Computed values

- Th3P4-type Ti3N4 (#220): r²SCAN calculated min. direct gap 0.53 eV
- orthorhombic Ra6Pt2TlBi (#31): r²SCAN+rVV10 magnetic moment per atom 0.00 μ_B/atom
- trigonal BeSeO4 (#152): r²SCAN+rVV10 modulus of rigidity (G) 42 GPa, tensile modulus 101 GPa
- trigonal Ge6W8Mo3As6Te5Se2S15 (#143): r²SCAN+rVV10 phonon MFP at 50% of cumulative κL at 300 K from the Boltzmann transport equation with r2SCAN 196.5 nm, isotopically pure average lattice thermal conductivity at 300 K (r2SCAN, BTE) 26.02 W/mK, r2SCAN BTE 4ph share of heat-carrying phonon scattering at T = 300 K 10.0 %
- rhombohedral B6TeO12 (#148): HSE calculated electronic band gap 5.79 eV
- monoclinic Ti5N2 (#15): r²SCAN mean atomic volume 13.1 Å3/atom
- monoclinic Pb2Cu2Sn2Se3S2 (#12): r²SCAN magnetic moment per atom 0.00 μ_B/atom
- tetragonal CoCu6Ga3 (#123): r²SCAN mean atomic volume 12.1 Å3/atom
- orthorhombic MgAl2Te4 (#25), temperature: 300: Boltzmann equation in r²SCAN+rVV10 direction-averaged lattice contribution to the thermal conductivity at 300 K from Boltzmann transport theory at the r2SCAN level 6.29 W/mK, minimum over directions of the lattice thermal conductivity (LTC) at 300 K using r²SCAN with a dispersion correction 2.68 W/mK, r2SCAN+rVV10 anisotropy ratio (max/min) of the lattice thermal conductivity at 300 K 3.5, mean fractional phonon linewidth ⟨Γ/ω⟩ at T = 300 K from vdW-corrected r²SCAN 0.9 %, off-diagonal share of the lattice thermal conductivity at 300 K from r2SCAN Boltzmann transport 1.00 %
- Ba2CaBi2 (Cmc21): r²SCAN+rVV10 modulus of rigidity (G) 13 GPa, tensile modulus 34 GPa
- TaNiIr (Pnma), (101) surface, no spin: r²SCAN surface energy per unit area 2.65 J/m^2
- TaW3C4 (P-6m2): r²SCAN square root of the Fermi-surface average of v_F² 4.80 10⁵ m/s, plasma energy along the a direction 4.40 eV, intraband plasma frequency for b-axis polarisation 4.40 eV, plasma frequency along the c axis 3.90 eV
- tetragonal CuAuIn2Te4 (#82), temperature: 300, mass of: Au, mass: 107.9: Boltzmann equation in PET-MAD, on a structure that the potential relaxed and DFT didn't, with Au's mass set to 107.9 average phonon linewidth-to-frequency ratio at 300 K from the Boltzmann transport equation using a machine-learned potential with the mass of one element altered 15.27 %
- orthorhombic BaBiSe3 (#19): r²SCANh magnetic moment per atom 0.00 μ_B/atom
- Mg11HgAs8 (C2), temperature: 300: Boltzmann equation in r²SCAN+rVV10 direction-averaged lattice contribution to the thermal conductivity at 300 K from Boltzmann transport theory at the r2SCAN level 1.07 W/mK, mean fractional phonon linewidth ⟨Γ/ω⟩ at T = 300 K from vdW-corrected r²SCAN 2.1 %, wave-like tunneling fraction of the lattice thermal conductivity at 300 K from r2SCAN with van der Waals corrections 32 %
- monoclinic Ca3HfSi2O9 (#14), (120) facet: r²SCAN surface energy per unit area 1.19 J/m^2
- orthorhombic SbBr3 (#62): HSE calculated electronic band gap 3.85 eV
- MgHfTe2Br2 (P-3m1): r²SCAN+D4 calculated electronic band gap 0.00 eV
- rhombohedral ordered Ga0.2Al0.8N (#160), temperature: 300, grain: 20, mass of: Ga, mass: 27.0: Boltzmann equation in r²SCAN, with Ga's mass set to 27 r2SCAN Boltzmann-transport lattice thermal conductivity κ_lat at 300 K, averaged over x, y and z, with the mass of one element artificially changed 234.20 W/mK, lattice thermal conductivity along the most conductive direction at 300 K (BTE, r2SCAN, atomic mass of one element changed) 246.72 W/mK, minimum over directions of the lattice thermal conductivity κl at 300 K from r2SCAN Boltzmann transport with mass substitution on one element 209.16 W/mK, κL,max/κL,min at 300 K (r²SCAN, BTE, mass of one element modified) 1.18, direction-averaged κL at 300 K without isotope scattering (r2SCAN phonon BTE, modified atomic mass for one element) 238.35 W/mK, average phonon linewidth-to-frequency ratio at 300 K from the r2SCAN Boltzmann transport equation with the mass of one element modified 0.20 %
- Na2TaNbO4 (Pm): Boltzmann equation in r²SCAN off-diagonal share of the lattice thermal conductivity at 300 K from r2SCAN Boltzmann transport 1.00 %, ratio of the largest to the smallest principal lattice thermal conductivity at 300 K calculated with r2SCAN 3.7, κ_lat along the lowest-conductivity axis (T = 300 K, r²SCAN) 6.04 W/mK, mean phonon Γ/ω (r2SCAN, 300 K) 1.4 %, direction-averaged lattice contribution to the thermal conductivity at 300 K from Boltzmann transport theory at the r2SCAN level 14.45 W/mK
- Zr4N3 (I4/mmm): r²SCAN modulus of rigidity (G) 86 GPa, tensile modulus 228 GPa
- LiMg4Pd4GeSb3 (Pmm2): r²SCAN+rVV10 lowest plasma energy ħω_p over all polarisations 3.64 eV, principal plasma energy ratio ħω_p,mid/ħω_p,max 0.75, total solar absorptance of a smooth, flat surface 38 %, daylight transmittance at a film thickness of 10 nm 80 %, localised surface plasmon Q factor (−ε1/ε2) for 633 nm light 1.20, R at 633 nm 55 %
- tetragonal GeSe2 (#142): the Bethe-Salpeter equation (on r²SCAN's bands) Bethe-Salpeter binding energy Eb of the first singlet exciton 0.454 eV, splitting between the lowest singlet and the lowest bright exciton 449 meV, energy of the first non-dark singlet exciton relative to the lowest singlet 246 meV, singlet–triplet exchange splitting of the lowest exciton 237.2 meV
- cubic PdCu3Al8 (#221), spin-orbit: if heavy: r²SCAN electrical resistivity of a square nanowire 8 nm wide at 300 K (r2SCAN, with any SOC correction) 18.6 μΩ cm, κel(300 K) 115 W/mK